First-principles data

We ran DFT-LDA on Si2Te in Cmcm and found that its formation energy from the elements is 0.03 eV atom⁻¹.
We ran r2SCAN meta-GGA on Ni3CrSe2S2 in Cmm2 and found that its formation energy from the elements is -0.49 eV atom⁻¹.
We ran r2SCAN meta-GGA on FeAcNaH6 in P3m1 and found that its formation energy from the elements is -0.41 eV atom⁻¹.
When ordered YSc0.5Ga0.5N2 in Fmmm is calculated with DFT (PBEsol), the formation energy from the elements is -1.40 eV atom⁻¹.